Calculated properties

Q: What does r²SCAN+rVV10 give for a surface Rh atom (bonded to 9 Rh, and to C of the adsorbate; 0.1 Å above the adsorbate-free surface's top heavy atom; one of 2 alike) beside intact adsorbed Pt(MeCp)Me3 on bare Rh(111) (coverage 1.01 per nm²) (remark: partly dissociated, with a bond stretched by over 18%)?
A: The shortest bond length Rh-Rh is 2.66 Å, the longest bond length Rh-Rh is 2.75 Å and the bond length Rh-C (to the adsorbate) is 2.13 Å.